DFT results

an O vacancy with added H and F near the interface of amorphous HfO2 on amorphous In2O3, 0.6 Å into the amorphous In2O3 from interface 1 by TASK (remark: one site in one model; one charge is only metastable; the glass itself may hold the carrier; its depth differs with its charge; the same calculation in HSE06 missed its lab check) => +2/0 CTL referenced to the VBM of amorphous In2O3 2.22 eV